First-principles data

Calculations on O diffusion along the Σ17 (410)[001] symmetric tilt grain boundary in fcc Cu with r2SCAN meta-GGA (remark: this method missed its lab check) yield an energy of the substitutional O above the most stable state of O there of 0.39 eV and an energy of the interstitial O above the most stable state of O there of 0.00 eV.